Computed values

[LAK on r2SCAN geometries] amorphous InGaZnO4 (cooled at 270 K/ps), O atom (bonded to 1 In, 1 Ga and 1 Zn; 2.77 Å from the defect) at interstitial H (charge -1; as H on metal; nearest metals In at 1.8 Å, Zn at 2.1 Å, In at 2.8 Å, Ga at 3.1 Å and Zn at 3.3 Å) (remark: such values missed their lab check; a learned potential made the glass; usually not the lowest form at this charge; includes a lasting rearrangement of the glass): electric quadrupole coupling constant C_Q of the O-17 nucleus = -3.00 MHz